| compound | case | method | mean bond length of Al [Å] |
|---|---|---|---|
| ZrO2:Al,Ta (6.25 and 6.25 cat%, respectively) in the monoclinic P21/c phase | epitaxially strained to the (001) plane of the polar phase at 0% biaxial strain, in its own lowest-energy orientation, single Zr28Al2Ta2O64 SQS | r²SCAN+rVV10 | 1.948 |